Simulation summary

PET-OMat-S (machine-learned potential) predicts that the CoIn2(010) surface in Fddd (7.0 Å thin film) has a surface energy σ of 0.79 J/m². HSE06 hybrid DFT predicts that the (10-10) surface of Hf2Ni4ZnAl in P-3m1 (3.5 Å film) (remark: doubtful: it includes the strain energy of another functional's geometry) has a surface energy σ of 2.55 J/m².